crystal & system & functional & remark & result \\
\hline
fluorite CaF2 & sodium incorporated on the calcium sublattice (Na_Ca), in its lowest form at each charge & DD-r2SCAN & the supercell may bias an open shell's anisotropy; not checked against measurements & lowest diagonal component of the elastic dipole tensor in its principal axes, for charge state +1 and a Fermi level at the valence band edge (positive if it swells the crystal) 1.2 eV; elastic dipole tensor, middle principal component, q = +1, EF at VBM, positive if the defect expands the lattice 1.4 eV; largest elastic dipole eigenvalue at charge +1, Fermi energy at the valence-band maximum (positive if the lattice expands) 5.9 eV \\
gaseous CuO & 10 Pa in 100 Pa of N2 & unimolecular rate theory on PBE0-D3(BJ) & the same calculation in ωB97M-V missed its lab check on main-group rates & log10 of the upper-bound overall first-order rate of one-step unimolecular decomposition in s⁻¹ at 100 °C -30.3; log10 of the upper-bound overall first-order rate of one-step unimolecular decomposition in s⁻¹ at 200 °C -22.5; log10 of the upper-bound overall first-order rate of one-step unimolecular decomposition in s⁻¹ at 300 °C -17.4; log10 of the upper-bound overall first-order rate of one-step unimolecular decomposition in s⁻¹ at 400 °C -13.8 \\
heazlewoodite-type Ni3Se2 & r2SCAN structure & PBEsol + Boltzmann transport with a constant mean free path & not checked against measurements & transverse orbital magnetoresistance Δρ/ρ at Bλ = 100 T nm (averaged over three axes) 0.54 %; transverse orbital magnetoresistance Δρ/ρ at Bλ = 1000 T nm (averaged over three axes) 21 %; orbital contribution to the longitudinal magnetoresistance at Bλ = 100 T nm, averaged over x, y and z 0.18 %; orbital contribution to the longitudinal magnetoresistance at Bλ = 1000 T nm, averaged over x, y and z 5.8 % \\
Si & substitutional magnesium dopant (Mg_Si), charge -1, spin 1/2, about C3v symmetry, nucleus: Si with 4 Si at 2.35 to 2.36 Å, 5.77 Å from the atom with the most spin, mean of 3 alike & DD-PBE0 on HSE06 geometries & - & N↑ − N↓ in the atom's Voronoi cell 0.015 electrons \\
oxygen vacancy in amorphous In–Ga–Zn–O (In:Ga:Zn = 4:1:1) & mean over samples, Fermi level at the conduction band minimum, against ½O2 & DD-PBE0 & a learned potential made the glass; not checked against measurements & minimum formation energy among the sites for charge +2 2.16 eV; minimum formation energy among the sites for charge 0 2.46 eV \\
the aqueous cleavage of the Si-H bond of Si(OSiH3)3-H (a cluster model of silicon's native oxide) by H2F3⁻ & 3 further explicit waters, etchant at 1 mol/L, associative path & ωB97M-V/C-PCM//B3LYP-D4 & this method missed its lab check & ΔG(separated reactants → product complex) at 25 °C -75.6 kJ mol⁻¹ \\
SiH3SiH2SiH2 on the Ni/Si-terminated NiSi(111) surface at an initial Si adatom coverage of 2.6 nm⁻² & 1.16 nm² cell & optB88-vdW//rev-vdW-DF2 & the same calculation in rev-vdW-DF2 missed its lab check on clean surfaces & E_form using SiH4 gas and H2 gas as references -0.84 eV; change in adsorbate binding energy from the clean surface (positive = weakened, negative = strengthened) 0.16 eV \\
gallium incorporated at one Si lattice site 5.1 Å beneath the PtSi(011) surface (Si-terminated) & axes b < a < c & rev-vdW-DF2 & - & Ga height above the topmost atoms of the clean surface -5.08 Å; Ga displacement from the ideal lattice site 0.04 Å; Ga–Pt nearest-neighbour distance 2.52 Å; Ga–Si nearest-neighbour distance 2.89 Å; net Bader charge of Ga 0.70 e; maximum atomic displacement d_max in the host 0.10 Å \\
an isolated pair of neutral Tc atoms & lowest electronic state found, spin-unrestricted & scalar-relativistic r2SCAN & spin-contaminated, so the true ground state's may differ & N↑ − N↓ at 0.4 Å separation 2; N↑ − N↓ at 0.45 Å separation 0.00; N↑ − N↓ at 1.1 Å separation 0.00; N↑ − N↓ at 2 Å separation 0.00 \\
triclinic Bi2Rh & r2SCAN structure, axes a < b < c & HSE06 + Boltzmann transport with a constant mean free path & not checked against measurements; without dispersion, so weakly bound layers or chains may lie too far apart & transverse orbital magnetoresistance Δρ/ρ at Bλ = 100 T nm (averaged over three axes) 6.5 %; transverse orbital magnetoresistance Δρ/ρ at Bλ = 1000 T nm (averaged over three axes) 160 %; orbital contribution to the longitudinal magnetoresistance at Bλ = 100 T nm, averaged over x, y and z 2.9 %; orbital contribution to the longitudinal magnetoresistance at Bλ = 1000 T nm, averaged over x, y and z 42 % \\
hexagonal NbSi2 & averaged over orientations, single crystal with fully diffuse surfaces & r2SCAN + a Boltzmann size-effect model & not checked against measurements; its bulk resistivity comes from a calculation that missed its lab check & thin-film resistivity at 295 K and 5 nm thickness 55.2 μΩ·cm; thin-film resistivity at 295 K and 10 nm thickness 44.4 μΩ·cm; thin-film resistivity at 295 K and 20 nm thickness 38.8 μΩ·cm; thin-film resistivity at 295 K and 50 nm thickness 35.5 μΩ·cm \\
the aqueous oxidation of the Si-H bond of Si(SiH3)3-H (a cluster model of silicon) by peracetic acid with HF & 3 further explicit waters, etchant at 1 mol/L, its parts already together, one-step oxidation & LC-ωPBE-D3(BJ)/SMD//B3LYP-D4 & this method missed its lab check; the change with temperature is unreliable; B3LYP-D4 and ωB97M-V disagree, so the saddle may be misplaced & log10 k (Eyring, per bond, k in s⁻¹, 80 °C, 1 M preassociated etchant) -11.7 \\
bare W(110) vs. amorphous Si3N4 (4.3 nm⁻² NH2, 4.3 nm⁻² NH) & initial uptake of Mo(CO)6 after the inhibitor butyl(dimethylamino)dimethylsilane (100 Pa; a full layer wherever it stays), precursor at 10 Pa & transition-state theory on r2SCAN+rVV10 (no better than guessing on published processes) & this method missed its lab check on sticking probabilities; first steps on ideal surfaces, not a film's selectivity; one patch of a glass that a learned potential made; the slab has a lower form; this approach missed its lab check on selectivity; uptake on W(110) is rough & log10 of the uptake rate ratio of W(110) to Si3N4 at 150 °C -7.1; log10 of the uptake rate ratio of W(110) to Si3N4 at 250 °C -6.1; log10 of the uptake rate ratio of W(110) to Si3N4 at 350 °C -5.4 \\
a-InGaZnO (In:Ga:Zn = 1:1:2) & Zn atom (bonded to 5 O at 2.01 to 2.17 Å), defect-free, quenched sample 1 & LAK on r2SCAN geometries & such values missed their lab check; a learned potential made the glass; the sign means little, as η is near 1 & C_Q(⁶⁷Zn) -17.3 MHz \\
amorphous InGaZnO4 (cooled at 270 K/ps) & Zn atom (bonded to 4 O at 1.93 to 2.16 Å), defect-free, quenched sample 1 & r2SCAN with semicore states & such values missed their lab check; a learned potential made the glass; the sign means little, as η is near 1 & C_Q(⁶⁷Zn) 33.0 MHz \\
Hf0.5Zr0.5O2:Si (Pca2₁, Si on 6.25% of cation sites) & (001) film at -2% biaxial strain, one quasi-random Hf15Zr15Si2O64 cell, uniform polarization reversal with oxygen crossing the cation planes, through Pbcm & DFT (LDA) & the same calculation in r2SCAN+rVV10 missed its lab check; real films switch at far lower fields & homogeneous-switching coercive field from the path's steepest slope, forward 21.2 MV/cm; theoretical intrinsic coercivity from the steepest slope of the polarization-reversal path, backward 21.5 MV/cm \\